Crystal; Symmetry; Functional; Magnetization M [μB/atom]
SrPbYTaO6; P42/n; r2SCAN meta-GGA; 0.00